Calculated properties

Calculations on Zr2N2Te in P63/mmc, No. 194 (under 15 GPa) with LDA yield a near-Fermi-level density of states (DOS, window half-width ≈ 0.2 eV) of 0.091 states/eV per atom.
With r²SCAN, we obtain for Mo2BP in P63/mmc, No. 194 (keeping the Ta2BP lattice) a near-Fermi-level density of states (DOS, window half-width ≈ 0.2 eV) of 0.640 states/eV per atom.
With PBEsol, we obtain for Nb5Ti2 in R-3m, No. 166 a near-Fermi-level density of states (DOS, window half-width ≈ 0.2 eV) of 1.529 states/eV per atom, a modulus of rigidity (Hill average) of 38.90 GPa, a polycrystalline Young's modulus (Hill) of 108.1 GPa, a c11 of 217.9 GPa, a c12 of 144.5 GPa and a c13 of 132.0 GPa.
With SG4, we obtain for alpha-IrV a near-Fermi-level density of states (DOS, window half-width ≈ 0.2 eV) of 0.678 states/eV per atom and an average band velocity magnitude at EF of 2.733 10⁵ m/s.
With LDA, we obtain for NiGe2 in Fm-3m, No. 225 a near-Fermi-level density of states (DOS, window half-width ≈ 0.2 eV) of 0.370 states/eV per atom, an average band velocity magnitude at EF of 8.031 10⁵ m/s, a modulus of rigidity (Hill average) of 34.27 GPa, a polycrystalline Young's modulus (Hill) of 94.34 GPa, a c11 of 175.2 GPa and a c12 of 103.0 GPa.
Calculations on NbTaHfC3 in Imm2, No. 44 with BEEF-vdW yield a near-Fermi-level density of states (DOS, window half-width ≈ 0.2 eV) of 0.298 states/eV per atom.
Calculations on Au2TaScCa in I-4m2, No. 119 with HSE06 yield a near-Fermi-level density of states (DOS, window half-width ≈ 0.2 eV) of 0.785 states/eV per atom.
Calculations on Au2NbCd in P4/mmm, No. 123 with vdW-DF-C09 yield a near-Fermi-level density of states (DOS, window half-width ≈ 0.2 eV) of 0.616 states/eV per atom and an average band velocity magnitude at EF of 6.084 10⁵ m/s.